DFT results

| compound | symmetry | functional | remark | ΔE$_f$ [eV/atom] |
|---|---|---|---|---|
| Ba$_2$H$_6$Zn | P$\bar{3}$m1 | TM | - | -0.45 |
| Ga$_2$HfMg | P4/mmm | DFT-HSE06 | - | -0.37 |
| MgYPdAg | F-43m | DFT-PBEsol | - | -0.53 |
| GaInPd$_2$ | P4/mmm | MACE-MPA-0 (machine-learned potential) | - | -0.55 |
| BaF$_6$Ru | R$\bar{3}$m | DFT-PBEsol | - | -2.61 |
| LuYO3 | P21/m | N12 | doubtful: it includes the strain energy of another functional's geometry | -3.34 |
| LaNRh$_2$Si$_2$ | I4/mmm | r2SCAN+SOC | - | -1.26 |
| AuIrS$_2$ | R$\bar{3}$m | DFT-HSE06 | - | -0.49 |
| Ga3In2P4Sb | Cm | SevenNet-0 (machine-learned potential) | - | -0.26 |
| In4GaN2Sb3 | R3m | DFT (LDA) | doubtful: it includes the strain energy of another functional's geometry | 0.16 |
| Zn2Cd3SSe4 | Imm2 | optB86b-vdW | doubtful: it includes the strain energy of another functional's geometry | -0.62 |
| Au$_2$CuSc$_2$Zn | I4/mmm | DFT-r2SCAN | - | -0.61 |
| BGeMo$_2$ | P6$_3$/mmc | DFT-PBEsol | - | -0.29 |
| Ba3ZnN2O | P4/mmm | DFT-PBEsol | - | -1.11 |
| Cu$_3$LiTe$_4$Ti | P$\bar{4}$3m | DFT-HSE06 | - | -0.61 |
| Ge$_5$PbSi$_2$ | P3m1 | DFT-PBEsol | - | 0.14 |
| Ga$_4$ScTa$_2$ | I4/mmm | DFT (LDA) | doubtful: it includes the strain energy of another functional's geometry | -0.40 |
| AlGeZr$_4$ | I422 | DFT-PBEsol | - | -0.58 |
| CaSiZn | P6$_3$/mmc | DFT-PBEsol | - | -0.48 |
| KO$_4$TaTl$_2$ | Cm | DFT-HSE06 | - | -1.87 |
| W2IrRu | I4/mmm | MACE-MPA-0 (machine-learned potential) | - | -0.13 |
| AgI$_6$K$_2$Y | R3 | DFT-PBEsol | - | -1.36 |
| Ca$_3$Cd$_2$P$_4$ | C2/m | DFT (LDA) | doubtful: it includes the strain energy of another functional's geometry | -0.82 |
| InAlBP3 | Cm | AM05 | doubtful: it includes the strain energy of another functional's geometry | -0.20 |